Simulation summary

* Ag2 Br1 Cl1 [I-42d, no. 122]: PBEsol incompressibility 38 GPa
* Fe1 S1 Se1(001) [P213, no. 198], 13.8 Å thick film: TASK (remark: doubtful: the result may owe much to the strain of another method's geometry) calculated VBM–CBM gap 1.15 eV
* Sr3NiPbO6 [R-3c], F substituting for O, 1 in 24: r²SCAN+rVV10 net magnetic moment of the simulation cell (spin only) 9 μ_B, highest spin moment of any atom 1.636 μ_B
* Pd8 Pt2 Sn1 [C2/m, no. 12]: PBEsol lowest zone-center optical phonon frequency (negative if imaginary) 89.92 cm-1
* Cu8 Ti1 [I4/mmm, no. 139], Pt at the Cu position (Pt_Cu) (next to 10 Cu and 2 Ti), substituted fraction x = 1/24: HSE06 density of states within about 0.4 eV of the Fermi energy 0.437 states/eV per atom
* Cu1 Pd2 [I4/mmm, no. 139], Ag at the Cu position (Ag_Cu), substituted fraction x = 1/9: r²SCAN (remark: doubtful) density of states within about 0.4 eV of the Fermi energy 1.039 states/eV per atom
* Li1 Se4 Ti1 V1(010) [Cm, no. 8], 8.7 Å thick film: PBEsol surface energy 0.56 J/m^2
* Au1 Pd3 Sb6 Sn2 [R-3, no. 148]: PET-OMAD-S (machine-learned potential) polycrystalline shear modulus in the Voigt-Reuss-Hill approximation 26.50 GPa, modulus of elasticity (Hill average) 72.16 GPa, second-order elastic constant C11 119.0 GPa, second-order elastic constant C12 69.56 GPa, second-order elastic constant C13 69.31 GPa, second-order elastic constant C33 126.9 GPa
* Pb7 S3 Se3 Te1 [Cm, no. 8], neutral antisite Te on the Pb sublattice (Te_Pb) (site 3 of 7), 42-atom supercell, referenced to the pure elements: PBEsol (remark: doubtful: it relaxed to a cell whose proportions differ from the given one's by over 8%) formation enthalpy 1.99 eV
* Hg1 Ti1, thin (101)-oriented layer, t ≈ 14 Å, outermost Hg atoms replaced with Ag: HSE12 calculated VBM–CBM gap 0.00 eV
* Mg1 S3 Se1 Zn3(11-20) [P3m1, no. 156], 7.8 Å thick film: HSE06 calculated direct gap Eg,dir 3.592 eV
* 4H-Ag(11-20), 4.3 Å thick film: r²SCAN+D3(BJ) calculated VBM–CBM gap 0.00 eV; vs measured: bulk Ag (Fm-3m): band gap 0 eV (a metal, no gap)
* MgFe3O4 [Pm-3m]: PBEsol density of states within about 0.4 eV of the Fermi energy 0.730 states/eV per atom, spin polarization P close to the Fermi level -80.48 %, polycrystalline shear modulus in the Voigt-Reuss-Hill approximation 66.88 GPa, modulus of elasticity (Hill average) 179.6 GPa, highest spin moment of any atom 3.589 μ_B, enthalpy of mixing ΔH_mix from the Fm-3m end members FeO and MgO 30.11 meV per atom
* Cs3 F3 O3 Te1 [R3, no. 146], Cl at the O position (Cl_O), substituted fraction x = 1/9: DD-PBE0 (remark: doubtful) calculated width of the largest electronic gap close to EF 3.625 eV
* Au4 Co4 Hf7 Ti1 [Cm, no. 8]: BEEF-vdW density of states within about 0.4 eV of the Fermi energy 0.672 states/eV per atom
* As4 In5 P1 [I4/mmm, no. 139]: MACE-MPA-0 (machine-learned potential) lowest zone-center optical phonon frequency (negative if imaginary) 26.35 cm-1
* Cd1 Hg2 Se3 [Cmc21, no. 36]: PBEsol (remark: doubtful: two programs disagree under PBEsol) volume per atom 28.8 Å^3/atom
* Pt4S2Se3Te3 [Cm], sheet, 1 layer: rVV10 cleavage energy Ecl 0.61 J/m^2
* C1 Hf2 N2 Nb1 [I4mm, no. 107]: r²SCAN unit-cell parameter a 3.194 Å, unit-cell edge length c 13.63 Å, mass per unit volume 11.70 g/cm³, average nearest-neighbor distance 2.230 Å, min. internuclear distance 2.206 Å
* Au2 Pb1 Y2(100) [P42/mnm, no. 136], 11.9 Å thick film: r²SCAN calculated VBM–CBM gap 0.00 eV
* La2YSc [R3m], (11-20) surface, 3.5 Å film: BEEF-vdW (remark: doubtful: it includes the strain energy of another functional's geometry) surface energy 1.04 J/m^2
* Co2 Rh1 [P4/nmm, no. 129]: PBEsol+DMFT long-time d-shell moment in the paramagnet (maximum over sites) 0.903 μ_B, largest instantaneous d-shell moment m_inst 1.659 μ_B, mass enhancement m*/m 2.301
* Mo1 Te8 Ti2 W1 [P-6m2, no. 187], Nb at the W position (Nb_W), substituted fraction x = 1/4: rVV10 density of states within about 0.4 eV of the Fermi energy 0.514 states/eV per atom
* palmierite-type Sr3V2O8, Ta at the vanadium position (Ta_V), substituted fraction x = 1/4: PBEsol energy of substitution -0.21 eV
* ScGeBiTe4 [R3m], sheet, 2 layers: rev-vdW-DF2 average nearest-neighbor distance 2.965 Å, thickness t measured between outermost atomic centres 24.57 Å, average layer spacing d_avg 13.85 Å
* reidite (ZrSiO4), Ga at the Si position (Ga_Si), substituted fraction x = 1/10: HSE06 (remark: doubtful: it includes the strain energy of another functional's geometry) energy of substitution 5.80 eV
* Hf2 N2 Se1 [P63/mmc, no. 194], Si at the N position (Si_N), substituted fraction x = 1/16: HSE06 calculated width of the largest electronic gap close to EF 0.469 eV, calculated energy separation between the highest filled and lowest empty states 0.449 eV, net magnetic moment of the simulation cell (spin only) 1 μ_B, highest spin moment of any atom 0.221 μ_B
* Sb1 Si2 Te3 Y6 [P-1, no. 2], neutral antisite Sb on the Te sublattice (Sb_Te) (site 1 of 2), 36 atoms/cell: r²SCAN+SOC density of states within about 0.4 eV of the Fermi energy 0.185 states/eV per atom
* GaAl4As2Sb3 [Cm], (010) surface, 8.4 Å film: r²SCAN surface energy 0.67 J/m^2
* Cu1 Ni1 Zr4(101) [P4/mcc, no. 124], 8.0 Å thick film: MS0 electron work function 3.48 eV
* Cu3 Mn3 Se8 [R-3m, no. 166], Co at the Cu position (Co_Cu) (4-fold site), substituted fraction x = 1/6: optB86b-vdW (remark: doubtful) density of states within about 0.4 eV of the Fermi energy 0.621 states/eV per atom, spin polarization P close to the Fermi level -5.61 %, net magnetic moment of the simulation cell (spin only) 13.75 μ_B, highest spin moment of any atom 2.597 μ_B
* Au3 Pd1 Zr2 [P4mm, no. 99], Li at the Pd position (Li_Pd), substituted fraction x = 1/4: r²SCAN-L density of states within about 0.4 eV of the Fermi energy 0.477 states/eV per atom